First-principles data

We ran PW6B95-D3(BJ)//ωB97X-D3(BJ) on the protolytic elimination of CH4 from Si(CH3)4 + CH3SH to form Si(CH3)3(SCH3) in the gas phase and found that its enthalpy of reaction at 298 K is -68.3 kJ mol⁻¹. We ran ωB97M-V//ωB97X-D3(BJ) on SiCl(CH3)3 + GeH3 → Si(CH3)3 + GeH3Cl (abstraction, gas phase) and found that its enthalpy of reaction at 298 K is 95.4 kJ mol⁻¹, its Gibbs free energy of the products relative to the reactants at 100 °C and 1 bar is 92.2 kJ mol⁻¹, its Gibbs free energy of the products relative to the reactants at 200 °C and 1 bar is 91.4 kJ mol⁻¹, its Gibbs free energy of the products relative to the reactants at 300 °C and 1 bar is 90.7 kJ mol⁻¹ and its Gibbs free energy of the products relative to the reactants at 400 °C and 1 bar is 90.1 kJ mol⁻¹. When the gas-phase insertion Si(CH3)3(N(CH3)2) + SiHCl → CH3N(CH3)Si(CH3)2SiHClCH3 is calculated with PBE0-D3(BJ)//ωB97X-D3(BJ), the enthalpy of reaction at 298 K is -207.5 kJ mol⁻¹. When the protolytic elimination of HF from HfH3F + H2 to form HfH4 in the gas phase is calculated with ωB97M-V//ωB97X-D3(BJ) (remark: this method missed its lab check on transition metals' reaction enthalpies), the enthalpy of reaction at 298 K is 241.7 kJ mol⁻¹, the Gibbs free energy of the products relative to the reactants at 100 °C and 1 bar is 238.5 kJ mol⁻¹, the Gibbs free energy of the products relative to the reactants at 200 °C and 1 bar is 237.9 kJ mol⁻¹, the Gibbs free energy of the products relative to the reactants at 300 °C and 1 bar is 237.3 kJ mol⁻¹ and the Gibbs free energy of the products relative to the reactants at 400 °C and 1 bar is 236.9 kJ mol⁻¹. When the protolytic elimination of HCl from RuCl3I + HI to form RuCl2I2 in the gas phase is calculated with CCSD(T)//ωB97X-D3(BJ) (remark: the same calculation in ωB97M-V missed its lab check on transition metals' reaction enthalpies; a ground state's spin is unsure), the enthalpy of reaction at 298 K is -48.0 kJ mol⁻¹. When the protolytic elimination of HCl from MoH2Cl2 + H2 to form MoH3Cl in the gas phase is calculated with PW6B95-D3(BJ)//ωB97X-D3(BJ) (remark: the same calculation in ωB97M-V missed its lab check on transition metals' reaction enthalpies), the enthalpy of reaction at 298 K is 144.4 kJ mol⁻¹. When the gas-phase protolysis Pt(MeCp)(CH3)(NH2)2 + NH3 → Pt(MeCp)(NH2)3 + CH4 is calculated with r2SCAN-D4//ωB97X-D3(BJ) (remark: the same calculation in ωB97M-V missed its lab check on transition metals' reaction enthalpies; a ground state's spin is unsure), the enthalpy of reaction at 298 K is 24.4 kJ mol⁻¹. When the gas-phase insertion MoHCp(CO)3 + SiF2 → Mo(SiHF2)Cp(CO)3 is calculated with PW6B95-D3(BJ)//ωB97X-D3(BJ) (remark: the same calculation in ωB97M-V missed its lab check on transition metals' reaction enthalpies), the enthalpy of reaction at 298 K is -187.5 kJ mol⁻¹. When gas-phase Rh(Me-amd)(CO)2 + CH3 -> Rh(CH3NC(CH2)NCH3)(CO)2 + CH4 (Me-amd: N,N'-dimethylacetamidinate) is calculated with PBE0-D3(BJ)//ωB97X-D3(BJ) (remark: the same calculation in ωB97M-V missed its lab check on transition metals' reaction enthalpies), the enthalpy of reaction at 298 K is -38.7 kJ mol⁻¹. We ran ωB97M-V//ωB97X-D3(BJ) on the gas-phase protolysis Co(CH2CHCH2)(CO)3 + CH3CH(CH3)OH → Co(CH3CH(CH3)O)(CO)3 + CH3CHCH2 (remark: this method missed its lab check on transition metals' reaction enthalpies) and found that its enthalpy of reaction at 298 K is 19.1 kJ mol⁻¹, its Gibbs free energy of the products relative to the reactants at 100 °C and 1 bar is 3.5 kJ mol⁻¹, its Gibbs free energy of the products relative to the reactants at 200 °C and 1 bar is 0.3 kJ mol⁻¹, its Gibbs free energy of the products relative to the reactants at 300 °C and 1 bar is -2.8 kJ mol⁻¹ and its Gibbs free energy of the products relative to the reactants at 400 °C and 1 bar is -5.7 kJ mol⁻¹. When the gas-phase protolysis NbCp(CO)4 + CH3OH → Nb(CH3O)(CO)4 + CpH is calculated with ωB97M-V//ωB97X-D3(BJ) (remark: this method missed its lab check on transition metals' reaction enthalpies), the enthalpy of reaction at 298 K is 137.3 kJ mol⁻¹, the Gibbs free energy of the products relative to the reactants at 100 °C and 1 bar is 132.1 kJ mol⁻¹, the Gibbs free energy of the products relative to the reactants at 200 °C and 1 bar is 130.9 kJ mol⁻¹, the Gibbs free energy of the products relative to the reactants at 300 °C and 1 bar is 129.8 kJ mol⁻¹ and the Gibbs free energy of the products relative to the reactants at 400 °C and 1 bar is 128.7 kJ mol⁻¹. When the protolytic elimination of HF from WF6 + CH3SH to form W(CH3S)F5 in the gas phase is calculated with ωB97M-V//ωB97X-D3(BJ) (remark: this method missed its lab check on transition metals' reaction enthalpies), the enthalpy of reaction at 298 K is 72.0 kJ mol⁻¹, the Gibbs free energy of the products relative to the reactants at 100 °C and 1 bar is 72.4 kJ mol⁻¹, the Gibbs free energy of the products relative to the reactants at 200 °C and 1 bar is 72.9 kJ mol⁻¹, the Gibbs free energy of the products relative to the reactants at 300 °C and 1 bar is 73.4 kJ mol⁻¹ and the Gibbs free energy of the products relative to the reactants at 400 °C and 1 bar is 73.8 kJ mol⁻¹. We ran ωB97M-V//ωB97X-D3(BJ) on the protolytic elimination of HBr from Ti(CH3O)3Br + CH3OH to form Ti(CH3O)4 in the gas phase (remark: this method missed its lab check on transition metals' reaction enthalpies) and found that its enthalpy of reaction at 298 K is 33.6 kJ mol⁻¹, its Gibbs free energy of the products relative to the reactants at 100 °C and 1 bar is 37.9 kJ mol⁻¹, its Gibbs free energy of the products relative to the reactants at 200 °C and 1 bar is 39.6 kJ mol⁻¹, its Gibbs free energy of the products relative to the reactants at 300 °C and 1 bar is 41.3 kJ mol⁻¹ and its Gibbs free energy of the products relative to the reactants at 400 °C and 1 bar is 43.0 kJ mol⁻¹. We ran r2SCAN-D4//ωB97X-D3(BJ) on the protolytic elimination of CH4 from Pt(CH3)I(CO)2 + HI to form PtI2(CO)2 in the gas phase (remark: the same calculation in ωB97M-V missed its lab check on transition metals' reaction enthalpies) and found that its enthalpy of reaction at 298 K is -114.2 kJ mol⁻¹. We ran PW6B95-D3(BJ)//ωB97X-D3(BJ) on the vapor-phase ligand metathesis of SiHCl3 with In(CH3)3 giving SiHCl2CH3 and In(CH3)2Cl (remark: not checked against measurements) and found that its enthalpy of reaction at 298 K is -85.4 kJ mol⁻¹. When the gas-phase oxidative addition WCp2 + GeH4 → WH(GeH3)Cp2 is calculated with PBE0-D3(BJ)//ωB97X-D3(BJ) (remark: the same calculation in ωB97M-V missed its lab check on transition metals' reaction enthalpies; strong spin-orbit coupling is left out), the enthalpy of reaction at 298 K is -200.7 kJ mol⁻¹. We ran CCSD(T)//ωB97X-D3(BJ) on the gas-phase protolysis Sc(NH2)Br2 + NH3 → Sc(NH2)2Br + HBr (remark: the same calculation in ωB97M-V missed its lab check on transition metals' reaction enthalpies) and found that its enthalpy of reaction at 298 K is 108.3 kJ mol⁻¹. We ran PW6B95-D3(BJ)//ωB97X-D3(BJ) on Rh(hfac)(CO) + SiH2Cl2 → Rh(SiH2Cl)(hfac)Cl(CO) (gas phase, oxidative addition) (hfac: hexafluoroacetylacetonate) (remark: the same calculation in ωB97M-V missed its lab check on transition metals' reaction enthalpies) and found that its enthalpy of reaction at 298 K is -106.2 kJ mol⁻¹. When the gas-phase protolysis NbCp(CO)4 + HCOOH → Nb(HCOO)(CO)4 + CpH is calculated with PW6B95-D3(BJ)//ωB97X-D3(BJ) (remark: the same calculation in ωB97M-V missed its lab check on transition metals' reaction enthalpies), the enthalpy of reaction at 298 K is 100.6 kJ mol⁻¹. We ran r2SCAN-D4//ωB97X-D3(BJ) on the gas-phase ligand exchange TaF5 + BBr3 → TaBrF4 + BBr2F (remark: not checked against measurements) and found that its enthalpy of reaction at 298 K is -36.0 kJ mol⁻¹. We ran r2SCAN-D4//ωB97X-D3(BJ) on the protolytic elimination of HCl from Mo(OH)2Cl3 + H2O to form Mo(OH)3Cl2 in the gas phase (remark: the same calculation in ωB97M-V missed its lab check on transition metals' reaction enthalpies) and found that its enthalpy of reaction at 298 K is 6.2 kJ mol⁻¹. We ran PBE0-D3(BJ)//ωB97X-D3(BJ) on the gas-phase oxidative addition of CH4 to Ir(Me-amd)(CO) to give IrH(Me-amd)(CH3)(CO) (Me-amd: N,N'-dimethylacetamidinate) (remark: the same calculation in ωB97M-V missed its lab check on transition metals' reaction enthalpies) and found that its enthalpy of reaction at 298 K is -98.5 kJ mol⁻¹. When the gas-phase silylation NbH3Cp2 + SiH4 → NbH3(SiH3)Cp + CpH is calculated with ωB97M-V//ωB97X-D3(BJ) (remark: not checked against measurements), the enthalpy of reaction at 298 K is 272.5 kJ mol⁻¹, the Gibbs free energy of the products relative to the reactants at 100 °C and 1 bar is 245.9 kJ mol⁻¹, the Gibbs free energy of the products relative to the reactants at 200 °C and 1 bar is 238.7 kJ mol⁻¹, the Gibbs free energy of the products relative to the reactants at 300 °C and 1 bar is 231.4 kJ mol⁻¹ and the Gibbs free energy of the products relative to the reactants at 400 °C and 1 bar is 224.0 kJ mol⁻¹. We ran ωB97M-V//ωB97X-D3(BJ) on the protolytic elimination of H2 from SiHCl2N(CH3)2 + HCl to form SiCl3N(CH3)2 in the gas phase and found that its enthalpy of reaction at 298 K is -81.9 kJ mol⁻¹, its Gibbs free energy of the products relative to the reactants at 100 °C and 1 bar is -70.2 kJ mol⁻¹, its Gibbs free energy of the products relative to the reactants at 200 °C and 1 bar is -67.4 kJ mol⁻¹, its Gibbs free energy of the products relative to the reactants at 300 °C and 1 bar is -64.8 kJ mol⁻¹ and its Gibbs free energy of the products relative to the reactants at 400 °C and 1 bar is -62.4 kJ mol⁻¹.